DFT results

* monoclinic WCd2ZnN4 in Pc: LDA reciprocal of the direction-averaged inverse hole effective mass 1.292 m0
* orthorhombic AlIn3Te4 in Cmcm: PBE (remark: doubtful: the gap is so narrow that the bands may be inverted) reciprocal of the direction-averaged inverse hole effective mass 0.373 m0
* rhombohedral TiHfBiLiO6 in R3: PBEsol reciprocal of the direction-averaged inverse hole effective mass 2.170 m0
* orthorhombic TiHfMgO5 in Amm2: r2SCAN reciprocal of the direction-averaged inverse hole effective mass 2.986 m0
* orthorhombic SnHfS4 in Imma: PBEsol reciprocal of the direction-averaged inverse hole effective mass 0.322 m0
* trigonal BiTeI in P3m1, two-dimensional structure, 1 layer thick: r2SCAN+SOC reciprocal of the direction-averaged inverse hole effective mass 0.702 m0
* Ge4NF4Cl in Cm: rVV10 (remark: doubtful) reciprocal of the direction-averaged inverse hole effective mass 1.527 m0
* monoclinic MoWS2Se2 in Cm: PBE+D3(BJ) reciprocal of the direction-averaged inverse hole effective mass 0.757 m0
* monoclinic Cd6SeS5 in Cm: optB88-vdW reciprocal of the direction-averaged inverse hole effective mass 0.244 m0
* orthorhombic Zn3CdSe2STe in Cmm2: PBE+D3(BJ) reciprocal of the direction-averaged inverse hole effective mass 0.220 m0, ΔE_mix vs. Pmm2 CdZn3Se3Te and Pmm2 CdZn3S3Te 0.988 meV atom⁻¹
* HfZrS4 in Imma: PBE (remark: doubtful) reciprocal of the direction-averaged inverse hole effective mass 0.487 m0
* monoclinic ZnCd3Mg2O6 in C2/m: PBE (remark: doubtful) reciprocal of the direction-averaged inverse hole effective mass 0.881 m0
* monoclinic Ag3TlSe2 in C2/m: PBEsol reciprocal of the direction-averaged inverse hole effective mass 0.201 m0
* orthorhombic Hf2ZrSr3O9 in Cmmm: RPBE (remark: doubtful) reciprocal of the direction-averaged inverse hole effective mass 1.317 m0
* 3R-MoSe2, two-dimensional structure, number of layers: 3: TPSS reciprocal of the direction-averaged inverse hole effective mass 0.934 m0
* orthorhombic SnGeSi2O8 in Imm2: TPSS reciprocal of the direction-averaged inverse hole effective mass 1.321 m0
* rhombohedral AlInO3 in R32: PBE (remark: doubtful) reciprocal of the direction-averaged inverse hole effective mass 1.856 m0
* triclinic HgCd2Mg2Te2Se3 in P1: r2SCAN reciprocal of the direction-averaged inverse hole effective mass 0.320 m0, ΔE_mix vs. C2 Mg2Cd2HgTe5 and C2 Mg2Cd2HgSe5 19.67 meV atom⁻¹
* monoclinic GaIn2Sc3N6 in P2/m: PBE (remark: doubtful) reciprocal of the direction-averaged inverse hole effective mass 0.559 m0
* InAl4P5 in R3m: PBE+D3(BJ) reciprocal of the direction-averaged inverse hole effective mass 0.387 m0
* rhombohedral GaTe in R3m, two-dimensional structure, number of layers: 3: PBE+D3(BJ) reciprocal of the direction-averaged inverse hole effective mass 1.045 m0
* rhombohedral TiMg2GeO6 in R3: LDA reciprocal of the direction-averaged inverse hole effective mass 1.540 m0, frequency of the highest optical mode at Γ in the computed cell 710.3 cm^-1, ΔE_mix vs. R-3 MgGeO3 and R-3 MgTiO3 26.35 meV atom⁻¹
* GaAl4As5 in Imm2: PBEsol reciprocal of the direction-averaged inverse hole effective mass 0.202 m0, VRH shear modulus G 40.11 GPa, E_Hill 101.4 GPa
* tetragonal PbF4 in I4/mmm, two-dimensional structure, number of layers: 3: LDA (remark: doubtful) reciprocal of the direction-averaged inverse hole effective mass 5.620 m0